DFT-HSE06 run on HgGeSb₂ in I4̄2d, #122, substitutional Si impurity at the Ge site, 1/10 substitution finished: substitution energy = 0.2 eV